Within HSE, PdMoGeSi (Pmn21, No. 31) is found to have a density of states within about 0.2 eV of the Fermi level of 0.417 states/eV per atom.
Rh2Ta (Cmcm, No. 63) was studied in LDA, where its density of states within about 0.2 eV of the Fermi level equals 0.668 states/eV per atom.
NiNbV2 (P4/mmm, No. 123) was studied in GGA-PBEsol, where its density of states within about 0.2 eV of the Fermi level equals 1.484 states/eV per atom, its mean Fermi velocity equals 2.315 10⁵ m/s, its shear modulus (Hill average) equals 40.50 GPa, its Young's modulus (Hill average) equals 113.6 GPa, its elastic constant C11 equals 244.5 GPa and its elastic constant C12 equals 208.0 GPa.
InAg5 (P4/mmm, No. 123) was studied in OFR2, where its density of states within about 0.2 eV of the Fermi level equals 0.286 states/eV per atom.
VRu2Si (Fm-3m) (at 10 GPa) was studied in LAK (remark: not the ground state), where its density of states within about 0.2 eV of the Fermi level equals 0.523 states/eV per atom, its mean Fermi velocity equals 2.233 10⁵ m/s, its spin polarisation near the Fermi level equals 99.46 % and its largest spin moment on one atom equals 1.040 μB.
Ag5CdSr (I-4m2, No. 119) was studied in GGA-PBEsol (remark: doubtful), where its density of states within about 0.2 eV of the Fermi level equals 0.412 states/eV per atom.
Within GGA-PBEsol, SnHgSr (P63mc, No. 186) (+2% [0001] uniaxial strain) is found to have a density of states within about 0.2 eV of the Fermi level of 0.158 states/eV per atom, an energy relative to the unstrained cell of 1.371 meV/atom and a uniaxial stress, positive in tension of 0.733 GPa.
TaSi (Pnma, No. 62) (+1% [001] uniaxial strain) was studied in LDA, where its density of states within about 0.2 eV of the Fermi level equals 0.518 states/eV per atom, its energy relative to the unstrained cell equals 1.394 meV/atom and its uniaxial stress, positive in tension equals 3.228 GPa.
Ga2Cu2O5 (R3m, No. 160) was studied in r²SCAN, where its density of states within about 0.2 eV of the Fermi level equals 0.277 states/eV per atom, its spin polarisation near the Fermi level equals -99.96 % and its largest spin moment on one atom equals 0.661 μB.
Tl4SbBi3 (P-43m, No. 215) was studied in AM05, where its density of states within about 0.2 eV of the Fermi level equals 0.182 states/eV per atom.
AlAuHf (P63/mmc, No. 194) (in the NbAuAl lattice) was studied in r²SCAN+SOC, where its density of states within about 0.2 eV of the Fermi level equals 0.694 states/eV per atom.
Within GGA-PBEsol, Al2VTi3C2 (P3m1, No. 156) is found to have a density of states within about 0.2 eV of the Fermi level of 0.425 states/eV per atom, a shear modulus (Hill average) of 120.0 GPa, a Young's modulus (Hill average) of 285.1 GPa, an elastic constant C11 of 308.7 GPa, an elastic constant C12 of 61.60 GPa and an elastic constant C13 of 85.87 GPa.